DFT results

Compound; Space group; System; Method; Remark; Result
Tl₂MgZnH₆; Fm-3m, No. 225; -; DFT-PBEsol; doubtful; hole mass (harmonic mean over directions) 0.485 m_e
ZrVAl; Amm2, No. 38; -; DFT-PBE; -; formation energy -0.3 eV/atom
PbSiGe₂; P-4m2, No. 115; ordered variant in P-4m2; DFT (LDA); -; calculated band gap 0.0 eV
ScInN₂; P4/mmm, No. 123; -; GW (G₀W₀@PBEsol); -; calculated smallest direct gap 1.415 eV
Ca₃VRhO₆; R-3c, No. 167; -; PBE+U; -; "lattice constant a 9.287 Å; lattice constant c 10.79 Å"
CrO3; Ama2; -3.6% biaxial strain in the (001) plane, other dimensions held; vdW-DF2; doubtful: the k-points may have missed a band edge, or a crossing of bands; mean electron effective mass 4.55 m_e
NaPb3; P4/mmm; -; MACE-MPA-0 (machine-learned potential); doubtful; bulk modulus 33 GPa
Fe3Ni5Zn2; P4/mmm; +0.75% biaxial strain in the (001) plane; PET-OMat-S (machine-learned potential); -; "energy relative to the unstrained cell 0.623 meV/atom; mean in-plane stress, positive in tension 1.143 GPa"